Computed values

We ran DFT (r2SCAN) on EuScAs in I4/mmm and found that its first-neighbor distance r(Sc–As) is 2.87 angstrom and its first-neighbor distance r(Eu–As) is 3.19 angstrom.

When FeAu2 in C2/m is calculated with DFT (r2SCAN), the shortest Fe–Fe distance is 2.47 angstrom and the first-neighbor distance r(Fe–Au) is 2.70 angstrom.

When TaFe₄Ni in F4̄3m is calculated with DFT (r2SCAN), the free-carrier plasma energy without interband screening is 3.05 eV, the lowest-energy plasmon is 16.72 eV, the LSPR quality factor −ε′/ε″ (λ = 633 nm) is 0.05, the solar-weighted absorptance of an optically thick sample is 38 %, the daylight transmission at 10 nm thickness is 18 % and the absorptive part ε_2 of the interband dielectric function averaged from 800 to 2500 nm is 60.

We ran DFT (r2SCAN) on La3Pd4Ge4 in Immm and found that its mean atoms-in-molecules (AIM) charge on La is 1.60 e, its mean atoms-in-molecules (AIM) charge on Pd is -0.78 e and its mean atoms-in-molecules (AIM) charge on Ge is -0.43 e.

When RbNaTiS₃ in Cmcm is calculated with r²SCAN+rVV10, the first-neighbor distance r(Ti–S) is 2.20 angstrom, the first-neighbor distance r(Na–S) is 2.67 angstrom and the first-neighbor distance r(Rb–S) is 3.36 angstrom.

We ran DFT (r2SCAN) on Pd8In2S in Immm and found that its Pd 4d orbital occupancy per atom is 9.3, its palladium 4d band centre (filled states only, Fermi level at zero) is -2.73 eV, its In 5s orbital occupancy per atom is 1.1, its indium 5s band centre (filled states only, Fermi level at zero) is -6.24 eV, its In 5p orbital occupancy per atom is 2.0 and its indium 5p band centre (filled states only, Fermi level at zero) is -3.59 eV.

We ran DFT (r2SCAN) on Ti₃FeCo₂ in P4/mmm and found that its reflectance at 450 nm is 52 %, its reflectance at 550 nm is 51 %, its reflectance at 633 nm is 52 % and its reflectance at 650 nm is 52 %.

We ran r²SCAN+rVV10 on K₃Ce₂VS₆ in C2/m and found that its mean atoms-in-molecules (AIM) basin volume for K is 20.7 Å^3, its mean atoms-in-molecules (AIM) basin volume for Ce is 19.3 Å^3, its mean atoms-in-molecules (AIM) basin volume for V is 12.0 Å^3 and its mean atoms-in-molecules (AIM) basin volume for S is 31.5 Å^3.